DFT results

crystal	method	Ti-C bond length in the transition state (breaking bond) [Å]	abs(ν$_{imag}$) at the TS, rigid slab [1/cm]	net Bader charge of the adsorbate at the transition state [e]	ΔE$_{ZPE}$‡ for the forward reaction [eV]
reaction Ti(cyclo[CCHCHCHCHCH])(C6H6)* → Ti(C6H6)* + cyclo[CCHCHCHCHCH]* on Si/Ti-terminated C54-TiSi2(131) (axes a < b < c)	rev-vdW-DF2	3.13	114	-0.20	-0.03